a shorted capacitor of polar (Pca21) Hf0.5Zr0.5O2 (001) between RhAl(110) electrodes, 8 cation planes thick, ordered alloy, CsCl-type RhAl strained to fit the film, abrupt single-domain model, polarization counted from cubic fluorite, polarized from bottom to top, with one O moved from the film's outermost layer into the electrode at the top interface, one per 79 Å², neutral cell by r2SCAN+rVV10 (remark: not checked against measurements; an electrode reconstructed; the defect is spread over several sites) -> distance from the moved O to the nearest O (after relaxation) 2.98 Å, distance from the moved O to the nearest Al (after relaxation) 1.82 Å